[r²SCAN] 4H-SiC (space group P63mc), F on C's site, on the hexagonal site of C, net spin 1 μB at charge 0 and 0 μB at charge -1, in a metastable form at charge 0: configuration-coordinate difference ΔQ between the q = 0 and q = -1 equilibrium geometries = 1.06 amu^½ Å, ΔR_max between charge states 0 and -1 = 0.14 angstrom
[r2SCAN on r2SCAN+rVV10 geometries] H/Ru(0001) (1 ML, fcc hollow), surface Ru atom (bonded to 2 H and 9 Ru, and to N of the adsorbate; 0.2 Å above the adsorbate-free surface's top heavy atom) beside reacted Sn(NMe2)4 (split into C6H18N3Sn (on Ru) and C2H7N (with H from the slab, with no bond to the surface)), areal coverage of 0.99 per square nanometer (remark: other products may be lower): ground-state Bader charge of Ru = 0.27 e, Bader charge on Ru in the core-hole state, including the charge of the hole = -0.04 e
[r2SCAN+rVV10] bare TiN(100) surface, reaction PhSH → SPh* + H* (by S-H scission, with the H going to the surface's N; PhSH = benzenethiol), lateral cell area: 1.16 nm² (remark: this method missed its lab check on barriers): surface reaction barrier starting from the adsorbed state = 0.15 eV, apparent activation energy relative to the separated reactants = -1.05 eV
[rev-vdW-DF2//r2SCAN+rVV10] Cu₂O(100) with 5.6×10¹⁴ cm⁻² bridging OH (copper native oxide model), H2 adsorbed on a full inhibitor layer of acetylacetone (enol) (bound by Hacac + OH* → C5H7O2* + H2O; 2.8 per nm²), lateral cell area: 1.43 nm² (remark: r2SCAN+rVV10 missed its lab check on layers' densities and losses): molecular adsorption energy (negative if bound) = -0.04 eV
[harmonic transition-state theory on RPBE//rev-vdW-DF2] the reaction CHNH2* → CHNH* + H* on Al/Rh-terminated RhAl(110): lg(k_fwd/s⁻¹) at 200 °C = 5.8, lg(k_fwd/s⁻¹) at 300 °C = 7.1, lg(k_fwd/s⁻¹) at 400 °C = 8.0, log10 kb (s⁻¹ per site, unit coverages) at 300 °C = 5.5
[transition-state theory on r2SCAN+rVV10] Na₂Si₂O₅ in the amorphous state, reaction Si-O + H2O → Si-OH + H-O of one molecule with one Si-O bond, one representative bond, r = 1.58 Å, attacked atom Si (neighbors O ×4), leaving atom O (neighbors Si ×1, Na ×3, angles to the bond 92°/108°/132°) (remark: not checked against measurements; a learned potential made the glass; other bonds change too; the search is unsure in glasses with a metal; includes the molecule's move from another atom, where it may react more easily; the attacked bond doesn't fully break; no tunnelling or back reaction): log10 rate coefficient (s⁻¹, molecule already at the bond, 400 °C) = 6.7, log10 rate coefficient (s⁻¹, molecule already at the bond, 900 °C) = 9.3
[PBEsol ΔSCF on r2SCAN+rVV10 geometries] a-Al₂O₃ with OH coverage of 7.2 nm⁻², surface O atom (bonded to 2 Al; accepting an H bond from N; 2.3 Å below the adsorbate-free surface's top heavy atom) beside reacted Hf(NEtMe)4 (turned into C12H33HfN4 (with H from the slab, on O)), areal coverage of 0.45 per square nanometer (remark: its lab check passed, but had no case like this; one small patch, and a learned potential made the glass; the surface is metastable, as it has a lower form; other products may be lower): O 1s XPS binding energy referred to the vacuum level of the surface before adsorption and calibrated to a single measured peak = 535.39 eV, O 1s binding energy shift relative to the substrate peak = -0.65 eV
[r2SCAN+rVV10] monoclinic ZrO₂(1̄11), hydroxylated (4.5 bridging OH per nm²), HfCl4 adsorbed on a full inhibitor layer of ethanol (bound by EtOH + OH* → C2H5O* + H2O; 4.5 per nm²), lateral cell area: 1.33 nm² (remark: not checked against measurements): molecular adsorption energy (negative if bound) = -0.45 eV